Computed values

Au3 Ge1 Mg4 in P4/mmm / r2SCAN / absorption of a small sphere in water (400 to 700 nm): 9.9 μm²/μm³ / absorption of a small sphere in water (700 to 1350 nm): 1.4 μm²/μm³
I8 Na2 Np1 Pb1 in P2/m / r2SCAN+U / mean Bader basin volume (Na): 10.7 Å³ / mean Bader basin volume (Pb): 27.6 Å³ / mean Bader basin volume (Np): 21.5 Å³ / mean Bader basin volume (I): 54.8 Å³
Cu2 F2 H3 K1 O8 P2 in C2/m / r2SCAN / bulk over shear modulus: 1.85 / longitudinal sound speed: 4.95 km/s / transverse sound speed: 2.77 km/s / mean sound speed: 3.09 km/s / Debye temperature: 413 K / minimum lattice thermal conductivity: 1.2 W/(m K)
Co1 Cu2 Sc2 in I4/mmm / r2SCAN / field gradient Vzz (Sc): 0.75 ×10²¹ V/m² / field gradient's asymmetry (Sc): 0.00 / quadrupole coupling size (Sc): 3.96 MHz / highest NQR line (Sc): 0.849 MHz / field gradient Vzz (Co): -0.38 ×10²¹ V/m² / field gradient's asymmetry (Co): 0.00
Bi3 In1 O16 Ta4 in P1 / r2SCAN shifted to the HSE06 gap+SOC / onset of direct absorption at 1 per μm: 4.04 eV / computed onset above band gap: 0.12 eV / onset of direct absorption at 10 per μm: 4.38 eV / direct absorption at 589 nm: 0.00 per μm / efficiency of an ideal solar cell 0.5 μm thick by direct absorption: 0.0 %
Ge1 O5 Sr3 in I4/mcm / r2SCAN / mean Bader basin volume (Sr): 16.4 Å³ / mean Bader basin volume (Ge): 7.7 Å³ / mean Bader basin volume (O): 15.2 Å³
MgZn2Br6 in C2/c / r2SCAN+rVV10 / nearest neighbours (Zn–Br): 2.39 Å / nearest neighbours (Mg–Br): 2.58 Å
Al1 La4 Mg3 in R-3m / r2SCAN / shear modulus: 22.8 GPa / Young's modulus: 56.8 GPa / Poisson ratio: 0.24 / density: 4.48 g/cm³ / hydrostatic bulk modulus: 36.9 GPa / universal anisotropy index: 2.1
Ge2 Mn1 O6 in C2/c / r2SCAN+U / volume: 11.9 Å³/atom
Cl6 Na1 Pu1 Sn1 in P-31c / r2SCAN+U / site moments (Pu): 4.72 μB
NH4HPO3F in P-1 / r2SCAN+rVV10 / electron density of states mass: 0.52 m_e / effective density of conduction states at 300 K: 9.4e+18 per cm³ / distance to the next conduction band: 2.38 eV / hole mass: 16 m_e / hole density of states mass: 15 m_e / effective density of valence states at 300 K: 1.5e+21 per cm³
As1 Bi1 S1 Sn1 in Pmm2 / r2SCAN+rVV10 / unscreened plasma energy of free electrons: 1.93 eV / least unscreened plasma energy over polarisations: 0.94 eV / lowest plasmon: 16.44 eV / sunlight absorbed by an opaque piece: 37 % / daylight through a 10 nm film: 11 % / width of hyperbolic range: 0.00 eV
Ru3 V5 in Cmmm / r2SCAN / computed band gap: 0.00 eV
Br8 In2 Sn3 in C2/m / r2SCAN+rVV10 / electrons per atom (filled shells, Br 4p): 5.3 / band centre from the valence band top (filled shells, Br 4p): -2.83 eV
Au2 Ga1 Mg1 Zn1 in P3m1 / r2SCAN / permittivity at 633 nm (ε1): -3.1 / permittivity at 633 nm (ε2): 26
Hf1 O6 Sn1 Sr2 in Fm-3m / r2SCAN / highest NQR line (O): 0.698 MHz